Calculated properties

With r2SCAN, we obtain for the orthorhombic lead hexafluorozirconate (1 1 0) surface in Cmme (6.2 Å film) an E_surf of 0.38 J/m^2.

Calculations on the tetragonal UPS (1 0 0) surface in P4/nmm (11.1 Å film) with LDA+SOC (remark: doubtful: it includes the strain energy of another functional's geometry) yield an E_surf of 1.58 J/m^2.

Calculations on the tetragonal MoNb8 (1 1 0) surface in I4/mmm (13.8 Å film) with BEEF-vdW (remark: doubtful: it includes the strain energy of another functional's geometry) yield an E_surf of 2.26 J/m^2.

With HSE06, we obtain for the tetragonal Pd4Mn (1 1 0) surface in I4/m (4.3 Å film) (remark: not the ground state; doubtful: it includes the strain energy of another functional's geometry) an E_surf of 1.63 J/m^2.

With r2SCAN, we obtain for the (001) surface of MgScGa in Pnma (12.4 Å film) an E_surf of 1.38 J/m^2.

With r2SCAN, we obtain for the orthorhombic Nb5Te (0 1 0) surface in Cmmm (6.9 Å film) an E_surf of 2.91 J/m^2.

With SevenNet-l3i5 (machine-learned potential), we obtain for the face-centered cubic elemental ruthenium (1 1 0) surface (4.0 Å film) an E_surf of 3.09 J/m^2.

Calculations on the CaAl2Si2-type Mg2BaAs2 (11-20) surface (11.2 Å film) with PET-OMat-S (machine-learned potential) yield an E_surf of 0.62 J/m^2.